{"formula": "m-HfO2", "case": "Rh interstitial, net spin 0 μB at charge +1 and 1 μB at charge 0", "xc": "r²SCAN", "remark": "one charge is never the lowest (negative U); from an extrapolated curve; such values missed their lab check", "relaxation energy (charge 0, from the geometry of charge +1) [eV]": 1.33, "Huang Rhys factor (charge 0, from the geometry of charge +1)": 55}
{"formula": "c-Si", "case": "Cl interstitial, net spin 0 μB at charge +1 and 1 μB at charge 0", "xc": "HISS", "remark": "depends on the cell's size; such values missed their lab check", "relaxation energy (charge +1, from the geometry of charge 0) [eV]": 0.03, "Huang Rhys factor (charge +1, from the geometry of charge 0)": 0.91, "effective phonon energy (charge +1, along the +1/0 configuration coordinate) [meV]": 30, "relaxation energy (charge 0, from the geometry of charge +1) [eV]": 0.02, "Huang Rhys factor (charge 0, from the geometry of charge +1)": 0.78, "effective phonon energy (charge 0, along the +1/0 configuration coordinate) [meV]": 24}
{"formula": "3C-SiC", "sg": "#216", "case": "Ni at the Si position, net spin 1 μB at charge +1 and 2 μB at charge 0", "xc": "DD-r²SCAN", "remark": "such values missed their lab check", "relaxation energy (charge +1, from the geometry of charge 0) [eV]": 0.26, "Huang Rhys factor (charge +1, from the geometry of charge 0)": 4.2, "effective phonon energy (charge +1, along the +1/0 configuration coordinate) [meV]": 52, "relaxation energy (charge 0, from the geometry of charge +1) [eV]": 0.29, "Huang Rhys factor (charge 0, from the geometry of charge +1)": 4.4, "effective phonon energy (charge 0, along the +1/0 configuration coordinate) [meV]": 57}
{"formula": "alpha-Al2O3", "sg": "R-3c", "case": "Ga on Al's site, net spin 0 μB at charge 0 and 1 μB at charge -1", "xc": "DD-r²SCAN", "remark": "one charge is never the lowest (negative U); from an extrapolated curve; such values missed their lab check", "relaxation energy (charge -1, from the geometry of charge 0) [eV]": 2.03, "Huang Rhys factor (charge -1, from the geometry of charge 0)": 37}
{"formula": "alpha-quartz SiO2", "sg": "P3221", "case": "interstitial Na, net spin 1 μB at charge 0 and 0 μB at charge -1, in a metastable form at charge -1", "xc": "HSE06", "remark": "one charge is never the lowest (negative U); such values missed their lab check", "relaxation energy (charge 0, from the geometry of charge -1) [eV]": 3.47, "relaxation energy (charge -1, from the geometry of charge 0) [eV]": 1.93}
{"formula": "m-ZrO2", "case": "S at the O position, on the O site with 3 Zr neighbours at a mean 2.09 Å, net spin 1 μB at charge +1 and 0 μB at charge 0", "xc": "DD-r²SCAN", "remark": "it has rearranged away from the named sites; one charge is never the lowest (negative U); such values missed their lab check", "relaxation energy (charge +1, from the geometry of charge 0) [eV]": 1.05, "Huang Rhys factor (charge +1, from the geometry of charge 0)": 28, "effective phonon energy (charge +1, along the +1/0 configuration coordinate) [meV]": 32, "relaxation energy (charge 0, from the geometry of charge +1) [eV]": 1.46, "Huang Rhys factor (charge 0, from the geometry of charge +1)": 35, "effective phonon energy (charge 0, along the +1/0 configuration coordinate) [meV]": 37}
{"formula": "InGaZnO4", "sg": "P2/m", "case": "Ag on Ga's site, with its cations ordered, net spin 1 μB at charge -1 and 0 μB at charge -2", "xc": "r²SCAN", "remark": "one charge would lose its carrier to a band; such values missed their lab check", "relaxation energy (charge -1, from the geometry of charge -2) [eV]": 1.04, "Huang Rhys factor (charge -1, from the geometry of charge -2)": 31, "effective phonon energy (charge -1, along the -1/-2 configuration coordinate) [meV]": 29, "relaxation energy (charge -2, from the geometry of charge -1) [eV]": 0.92, "Huang Rhys factor (charge -2, from the geometry of charge -1)": 35, "effective phonon energy (charge -2, along the -1/-2 configuration coordinate) [meV]": 21}
{"formula": "wurtzite GaN", "case": "Rh interstitial, net spin 2 μB at charge +1 and 1 μB at charge 0", "xc": "DD-r²SCAN", "remark": "from an extrapolated curve; such values missed their lab check", "relaxation energy (charge 0, from the geometry of charge +1) [eV]": 1.90}
{"formula": "β-Si3N4", "sg": "#176", "case": "Rh at the Si position, net spin 2 μB at charge -1 and 3 μB at charge -2", "xc": "r²SCAN", "remark": "such values missed their lab check", "relaxation energy (charge -1, from the geometry of charge -2) [eV]": 0.73, "Huang Rhys factor (charge -1, from the geometry of charge -2)": 15, "effective phonon energy (charge -1, along the -1/-2 configuration coordinate) [meV]": 37, "relaxation energy (charge -2, from the geometry of charge -1) [eV]": 0.81, "Huang Rhys factor (charge -2, from the geometry of charge -1)": 17, "effective phonon energy (charge -2, along the -1/-2 configuration coordinate) [meV]": 38}
{"formula": "diamond (C)", "case": "F substitutional, net spin 0 μB at charge +1 and 1 μB at charge 0", "xc": "HISS", "remark": "such values missed their lab check", "relaxation energy (charge +1, from the geometry of charge 0) [eV]": 0.30, "Huang Rhys factor (charge +1, from the geometry of charge 0)": 8.4, "effective phonon energy (charge +1, along the +1/0 configuration coordinate) [meV]": 35, "relaxation energy (charge 0, from the geometry of charge +1) [eV]": 0.94, "Huang Rhys factor (charge 0, from the geometry of charge +1)": 15, "effective phonon energy (charge 0, along the +1/0 configuration coordinate) [meV]": 64}
{"formula": "periclase (MgO)", "case": "S at the O position, net spin 0 μB at charge +2 and 1 μB at charge +1", "xc": "DD-r²SCAN", "remark": "a lower electronic state was found; such values missed their lab check", "relaxation energy (charge +2, from the geometry of charge +1) [eV]": 2.15, "relaxation energy (charge +1, from the geometry of charge +2) [eV]": 3.74}
{"formula": "wurtzite AlN", "case": "Ge at the Al position, net spin 1 μB at charge 0 and 0 μB at charge -1", "xc": "r²SCAN", "remark": "one charge is never the lowest (negative U); such values missed their lab check", "relaxation energy (charge 0, from the geometry of charge -1) [eV]": 1.33, "relaxation energy (charge -1, from the geometry of charge 0) [eV]": 1.58}
{"formula": "monoclinic Ga2O3", "case": "Ni at the Ga position, on the Ga site with 6 O neighbours at a mean 2.00 Å, net spin 1 μB at charge 0 and 2 μB at charge -1", "xc": "HISS", "remark": "a lower electronic state was found; such values missed their lab check", "relaxation energy (charge 0, from the geometry of charge -1) [eV]": 1.24, "Huang Rhys factor (charge 0, from the geometry of charge -1)": 23, "effective phonon energy (charge 0, along the 0/-1 configuration coordinate) [meV]": 48, "relaxation energy (charge -1, from the geometry of charge 0) [eV]": 1.36, "Huang Rhys factor (charge -1, from the geometry of charge 0)": 28, "effective phonon energy (charge -1, along the 0/-1 configuration coordinate) [meV]": 43}
{"formula": "zinc-blende SiGe", "sg": "#216", "case": "Re at the Si position, an ordered alloy, net spin 2 μB at charge +1 and 1 μB at charge 0", "xc": "HISS", "remark": "such values missed their lab check", "relaxation energy (charge +1, from the geometry of charge 0) [eV]": 0.06, "Huang Rhys factor (charge +1, from the geometry of charge 0)": 2.2, "effective phonon energy (charge +1, along the +1/0 configuration coordinate) [meV]": 26, "relaxation energy (charge 0, from the geometry of charge +1) [eV]": 0.06, "Huang Rhys factor (charge 0, from the geometry of charge +1)": 2.3, "effective phonon energy (charge 0, along the +1/0 configuration coordinate) [meV]": 27}
{"formula": "c-In2O3", "case": "P at the O position, net spin 1 μB at charge +2 and 0 μB at charge +1", "xc": "HSE06", "remark": "it has rearranged away from the named sites; one charge is never the lowest (negative U); such values missed their lab check", "relaxation energy (charge +2, from the geometry of charge +1) [eV]": 0.80, "Huang Rhys factor (charge +2, from the geometry of charge +1)": 24, "effective phonon energy (charge +2, along the +2/+1 configuration coordinate) [meV]": 27, "relaxation energy (charge +1, from the geometry of charge +2) [eV]": 0.86, "Huang Rhys factor (charge +1, from the geometry of charge +2)": 25, "effective phonon energy (charge +1, along the +2/+1 configuration coordinate) [meV]": 29}